First-principles data

- ordered Hf0.5Zr0.5O2 (Pc), Ga_Hf–Si_Hf complex, polar orthorhombic phase, Hf and Zr in alternate (001) planes, charge 0, spin 1/2, about C1 symmetry, nucleus: O with 1 Si at 1.91 Å, 1 Hf at 2.10 Å, 1 O at 2.17 Å and 1 Zr at 2.23 Å, 2.17 Å from the atom with the most spin: r²SCAN on HSE06 geometries (remark: a lower, rearranged state exists) ¹⁷O quadrupole coupling constant -3.36 MHz, Voronoi spin population of the atom 0.285 electrons